Sr2Sb2O2S3 (space group C2/m) was studied in HSE06, where its unit cell dimension a equals 13.01 angstrom, its cell parameter along the b axis equals 3.896 angstrom and its cell length c equals 9.508 angstrom. Within HSE06, AlAg (space group Fd3̄m) is found to have a density of electronic states g(E) within roughly 0.4 eV on either side of the Fermi level of 0.315 states/eV per atom. Within r²SCAN+SOC, Al₁₂GeP₇As₂Sb₂ (space group P1) (middle pair) (remark: doubtful: it includes the strain energy of another functional's geometry) is found to have a binding energy Eb of the defect pair (negative for attraction) of 0.089 eV. Within r2SCAN, ordered Al₀.₅Ga₀.₅NbO₄ (space group P1̄) is found to have a mass per unit volume of 5.496 g/cc, a mean NN distance of 1.904 angstrom, a unit cell dimension a of 4.576 angstrom, a cell parameter along the b axis of 5.517 angstrom, a cell length c of 9.829 angstrom and an average distance from Al to its 6 nearest neighbors of 1.924 angstrom. The (110) surface of RuPtNi2Al2 (space group P4mm) (9.9 Å film) was studied in PBEsol, where its E_surf equals 2.11 J/m2. Within r²SCAN+SOC, VSe₅ (space group Cmcm) is found to have a largest atomic spin magnetic moment of 1.288 μ_B and a largest single-atom μ_orb (magnitude) of 0.008 μ_B. LaCaSe₂ (space group P4/mmm) was studied in HSE06, where its bulk modulus K equals 63 GPa. Within r²SCAN+rVV10, a Fe-for-vanadium substitution in VLiSe₂ (space group R3m) (1 in 7) (remark: doubtful: it includes the strain energy of another functional's geometry) is found to have an energy of substitution of 1.47 eV. A C-for-N substitution (site 2 of 2) in ZnSc₄N₃ (space group P6₃/mmc) (16.7% C) was studied in rVV10, where its density of electronic states g(E) within roughly 0.4 eV on either side of the Fermi level equals 0.434 states/eV per atom. Within PBEsol, the (001) surface of Ta2Mn (space group I4/mmm) (9.7 Å film) is found to have a workfunction of 4.40 eV. A Bi-for-Pb substitution (site 2 of 3) in Pb₆STe₅ (space group P3̄m1) (1 in 24) was studied in PBEsol (remark: doubtful), where its energy of substitution equals 0.66 eV. The (101) surface of BaMg (space group P4/mmm) (12.1 Å film) was studied in PBEsol, where its mean NN distance equals 3.564 angstrom, its slab thickness d between the centres of the outermost atoms equals 9.374 angstrom and its shortest interatomic distance d_min equals 3.533 angstrom.